Computed values

[rev-vdW-DF2] tetragonal Au2 Mo1 Ni1 (P4mm) (remark: doubtful: the cell's symmetry or starting geometry may have kept it from a lower structure): D(E) averaged from about 0.4 eV below to about 0.4 eV above EF = 0.693 states/eV per atom
[PBEsol] tetragonal Ni1 Ru2 Y3 (P4/mmm): D(E) averaged from about 0.4 eV below to about 0.4 eV above EF = 0.530 states/eV per atom
[HSE06] Mg3HfNi4 (P4/mmm): D(E) averaged from about 0.4 eV below to about 0.4 eV above EF = 0.452 states/eV per atom
[r²SCAN] VPt6Pd (P4/mmm), neutral V-on-Pd antisite, 32-atom cell (remark: doubtful: the cells may be in different spin or electronic states, so their differences needn't come from the stated change): D(E) averaged from about 0.4 eV below to about 0.4 eV above EF = 0.988 states/eV per atom
[r2SCAN+D3(BJ)] rhombohedral As1 In7 Sb6 (R3m): D(E) averaged from about 0.4 eV below to about 0.4 eV above EF = 0.060 states/eV per atom
[rev-vdW-DF2] cubic Cu4 Mg1 Ti1 (F-43m), neutral V(Mg) defect, supercell size: 24 atoms: D(E) averaged from about 0.4 eV below to about 0.4 eV above EF = 0.742 states/eV per atom
[r²SCAN] trigonal Ag2 Al2 Cu3 (P3m1), In(Al) defect (site 3 of 4), with 25% indium: D(E) averaged from about 0.4 eV below to about 0.4 eV above EF = 0.229 states/eV per atom
[r²SCAN] MnNiCu2 (I4/mmm), V substituting for Mn, 1 in 9: D(E) averaged from about 0.4 eV below to about 0.4 eV above EF = 0.459 states/eV per atom, electron spin polarization in an energy window around EF = 0.11 %, total spin magnetic moment of the cell = 35.62 μB, maximum site-projected spin moment = 3.838 μB
[optB88-vdW] PtTe (R-3m), Cr substituting for Pt, 1 in 14: D(E) averaged from about 0.4 eV below to about 0.4 eV above EF = 0.504 states/eV per atom, electron spin polarization in an energy window around EF = 1.99 %, total spin magnetic moment of the cell = 2.749 μB, maximum site-projected spin moment = 2.861 μB
[r²SCAN] Pd3Pb2Se2 (R-3m), Ge substituting for Pb (6-fold site), 1 in 8: D(E) averaged from about 0.4 eV below to about 0.4 eV above EF = 0.353 states/eV per atom
[r2SCAN+SOC] ZrTi6Sb6 (P6/mmm): D(E) averaged from about 0.4 eV below to about 0.4 eV above EF = 0.532 states/eV per atom
[PBEsol] Nb3Mo2CrC5N (Cm) (remark: not the ground state): D(E) averaged from about 0.4 eV below to about 0.4 eV above EF = 0.531 states/eV per atom, electron spin polarization in an energy window around EF = -6.78 %, maximum site-projected spin moment = 0.971 μB